La5NiTe2 (Pbam), (010) surface, 12.5 Å film | HSEsol | DOS near EF (about ±0.2 eV): 0.746 states/eV per atom